Computed values

According to DFT-r2SCAN, Au₄Ag₂Mg₃Ca₃ [Cm, monoclinic] has a density of 7.434 g/cm³, a mean distance to the nearest neighbour of 2.817 Å, a lattice constant a of 8.111 Å, a lattice constant b of 14.08 Å, a lattice constant c of 5.422 Å and a β of the conventional cell of 120.3 °.
At the DFT-r2SCAN level, Al₄CuRh₃ [P4/mmm, tetragonal] shows a density of 7.584 g/cm³, a mean distance to the nearest neighbour of 2.573 Å, a lattice constant a of 2.963 Å, a lattice constant c of 11.98 Å and a mean distance from the Cu site to its 8 nearest neighbours of 2.566 Å.
At the DFT-r2SCAN level, ordered Si₀.₆₂₅Ge₀.₃₇₅ [Cm, monoclinic] shows a density of 3.541 g/cm³, a mean distance to the nearest neighbour of 2.377 Å, a lattice constant a of 14.51 Å, a lattice constant b of 3.886 Å, a lattice constant c of 6.729 Å and a β of the conventional cell of 117.6 °.
According to DFT-PBEsol, NbP4 [C2/c] has a density of 4.236 g/cm³, a mean distance to the nearest neighbour of 2.264 Å, a lattice constant a of 5.358 Å, a lattice constant b of 11.45 Å, a lattice constant c of 5.910 Å and a β of the conventional cell of 110.3 °.